Computed values

Task: estimate the r2SCAN result for ZnRhF6 [R-3] (remark: the magnetic order is undecided).
Answer: highest magnetic moment on any atom 0.58 Bohr magnetons, saturation magnetisation μ_0M_s 0.12 T and min(E_non-FM) − E_FM 0.0 meV per magnetic atom

Q: What does r2SCAN give for tetragonal LaGdO2 [I41/amd, tetragonal]?
A: The highest magnetic moment on any atom is 6.94 Bohr magnetons, the saturation magnetisation μ_0M_s is 0.00 T, the spin polarization ratio at the Fermi energy (absolute value) is 0.00 % and the min(E_non-FM) − E_FM is -29.9 meV per magnetic atom.

Q: What does r2SCAN give for hexagonal CrOs3 [P63/mmc, hexagonal]?
A: The highest magnetic moment on any atom is 1.37 Bohr magnetons, the saturation magnetisation μ_0M_s is 0.00 T, the spin polarization ratio at the Fermi energy (absolute value) is 0.00 % and the min(E_non-FM) − E_FM is -24 meV per magnetic atom.

Task: estimate the r2SCAN result for orthorhombic MnFe2Ge3 [Cmmm, orthorhombic].
Answer: highest magnetic moment on any atom 2.52 Bohr magnetons, saturation magnetisation μ_0M_s 0.00 T, spin polarization ratio at the Fermi energy (absolute value) 0.00 % and min(E_non-FM) − E_FM -8 meV per magnetic atom